PBEsol on r²SCAN geometries run on trisilicon tetranitride, PKA on the N sublattice, prototype: β-Si₃N₄, PKA site: on 3-fold axis, CN = 3 (Si), cell: 182 atoms, T = 0 K, PKA direction: [-0.17 -0.01 0.19 -1], angle to PKA→bonded neighbor vector: 70°, impact parameter b = 1.2 Å for N 3.8 Å ahead, E_PKA = 15.7 eV, one trajectory (remark: not checked against measurements) finished: stored energy E_stored of the displacement damage after structural relaxation = 7.79 eV